Calculated properties

At the level of a mean-field microkinetic model on rev-vdW-DF2 (worse than guessing on published processes), thermal ALD of Ir on Ir(111) from IrH(PF3)4, then N2H4 (doses: 10 Pa for 2 s then 100 Pa for 10 s, with 5 s purges) (remark: this model missed its lab check; no growth of Ir; that may be false, as this functional puts deposition too far uphill) shows a net GPC (Ir, 200 °C) of 0.013 atoms/nm².